Computed values

| Crystal | Symmetry | System | Theory | Result |
|---|---|---|---|---|
| EuPt2Si2 | P4/nmm | (001) surface | RPBE | DFT-RPBE CH3 adsorption energy 0.23 eV; RPBE-calculated carbon adsorption energy ΔE_C* 3.54 eV; E_ads(C) − E_ads(CH3) (RPBE) 3.32 eV |
| Pt2InSn2 intermetallic | #186 | (0001) slab | RPBE | DFT-RPBE CH3 adsorption energy 0.69 eV; RPBE-calculated carbon adsorption energy ΔE_C* 4.49 eV; E_ads(C) − E_ads(CH3) (RPBE) 3.81 eV |
| La4Rh8P9 (lanthanum rhodium phosphide) | #63 | (110) slab | RPBE | DFT-RPBE CH3 adsorption energy 0.28 eV; RPBE-calculated carbon adsorption energy ΔE_C* 2.69 eV; E_ads(C) − E_ads(CH3) (RPBE) 2.41 eV |
| PrPt2B (praseodymium platinum boride) | #180 | (11-21) slab | RPBE | DFT-RPBE CH3 adsorption energy 0.47 eV; RPBE-calculated carbon adsorption energy ΔE_C* 2.47 eV; E_ads(C) − E_ads(CH3) (RPBE) 2.01 eV |
| BNNi (0001) surface | #164 | - | RPBE | DFT-RPBE CH3 adsorption energy 2.35 eV |